formula & case & functional & remark & ΔG‡(25 °C, largest rise from reactants or any earlier minimum) [kJ mol⁻¹] \\
\hline
reaction of HF with Si(OSiH₃)(OH)F–OSiH₃ (model compound for SiO₂) that cleaves the Si–O linkage in aqueous solution & 3 additional explicit H₂O, etchant at 1 mol L⁻¹, alternative pathway (associative) rather than the lowest found & r²SCAN-D4/SMD//B3LYP-D4 & this method missed its lab check & 38.2 \\